Computed values

With r2SCAN+rVV10, we obtain for the (112) surface of SrCuTeF (P4/nmm) a surface energy σ of 0.62 J/m2.

Calculations on MgSc2S3 (I4/mmm) with DFT-r2SCAN yield a density ρ of 3.30 g/cc, a decomposition energy (negative if stable) of 37 meV per atom, an E_coh per atom of 5.03 eV per atom and a DOS(E_F) of 0.34 per eV per atom.

With DFT-HSE06, we obtain for Al2SbP (I-42d) a calculated minimum direct band gap of 1.79 eV.

With DFT-r2SCAN, we obtain for ThRu3Si2 (P6/mmm) a net magnetic moment μ of 0.00 Bohr magnetons per atom.

With r2SCAN, with independent particles, we obtain for Sc8As4S3 (R-3m) an Im(ñ) of the film at 248 nm of 1.70 and a n (film, λ = 248 nm) of 2.16.

Calculations on Ag2SiSe3 (P21/c) with DFT-HSE06 yield a calculated band gap of 1.68 eV.

With Boltzmann equation in r2SCAN+rVV10, we obtain for Ga2TeSe2 (I41md) an off-diagonal fraction κ_OD/κ_L at room temperature (BTE, r2SCAN) of 2.21 %, a κ_ph anisotropy ratio (max/min, 300 K, r2SCAN-BTE) of 1.04, a worst-direction phonon thermal conductivity k_ph at room temperature (Boltzmann transport, r2SCAN) of 3.01 W/(m·K), an average relative linewidth ⟨Γ/ω⟩ at room temperature from the r2SCAN phonon Boltzmann equation of 1.12 % and an average lattice thermal conductivity at room temperature (r2SCAN+rVV10) of 3.1 W/(m·K).

Calculations on Mg2Ga (P-62c) with phonons alone in r2SCAN, at 300 K yield a r2SCAN electron mean free path at room temperature, including any spin-orbit correction of 7.1 nm and a phonon-limited electrical resistivity at room temperature (r2SCAN, including any spin-orbit correction) of 31.48 μΩ cm.

Calculations on δ-dinickel silicide with DFT-r2SCAN yield a λ_ep⟨(ħω)²⟩ of 184 meV² and an α²F-weighted log-average phonon energy from r2SCAN, including any correction for SOC of 18.0 meV.

Calculations on Mg3NF3 (Pm-3m) with DFT-r2SCAN yield a modulus of rigidity of 92 GPa and a Young's modulus (Y) of 220 GPa.

With DFT-r2SCAN, we obtain for Nb4NiSi (P4/mcc) a density ρ of 7.96 g/cc, an E_coh per atom of 6.24 eV per atom and a DOS(E_F) of 0.855 per eV per atom.

With DFT-HSE06, we obtain for Ba2Zn3F10 (C2/m) a calculated minimum direct band gap of 7.06 eV.

Calculations on Cu6CrO8Cl (Fm-3m) with r2SCAN+U yield an E_f of -1.00 eV per atom.

With DFT-r2SCAN, we obtain for inverse perovskite Ba3PbO (Pm-3m) a net magnetic moment μ of 0.00 Bohr magnetons per atom.

With anisotropic Eliashberg theory in r2SCAN, we obtain for SmAgAs2 (Pnma) a superconducting transition temperature from anisotropic Eliashberg theory in r2SCAN, including any correction for spin-orbit coupling of 0.4 K.

Calculations on the (10-14) surface of SrBiFeTiO6 (R3) with DFT-r2SCAN yield a surface energy σ of 1.11 J/m2.

Calculations on the (51-2) surface of CuMgInTe3 (Cm) with DFT-r2SCAN yield a surface energy σ of 0.36 J/m2.

Calculations on Sm3ZnO (Cmcm) with r2SCAN with the coupling to phonons yield an electronic heat capacity coefficient calculated with r2SCAN, after any correction for spin-orbit interaction of 12.56 mJ/(mol K²).

Calculations on the (210) surface of Tm2In3 (P4/m) with DFT-r2SCAN yield an electron work function of 3.77 eV.

With HSE06+D3, we obtain for GaAsSe3 (Cmc21) a calculated band gap of 0.83 eV.

With DFT-r2SCAN, we obtain for Mn3Ni (P63/mmc) a maximum local moment m_max of 3.70 μB, a J_s of 0.80 T, an absolute value of the spin polarization at E_F of 39 % and an energy gain of the FM state over the most stable alternative spin configuration of -199 meV per magnetic atom.

Calculations on Gd6C3Cl5 (C2/m) with DFT-r2SCAN (remark: the magnetic order is undecided) yield a maximum local moment m_max of 7.01 μB, a J_s of 0.00 T, an absolute value of the spin polarization at E_F of 0.00 % and an energy gain of the FM state over the most stable alternative spin configuration of -2 meV per magnetic atom.

With DFT-r2SCAN, we obtain for Ru8Os (I4/mmm) a bulk elastic modulus of 343 GPa.

In experiments on Cu (Fm-3m), the mean surface energy is 1.67 J/m² (solid-vapour, used for boundary data at 1065 C). Calculations on the (311) surface of copper with DFT-r2SCAN yield a surface energy σ of 1.84 J/m2.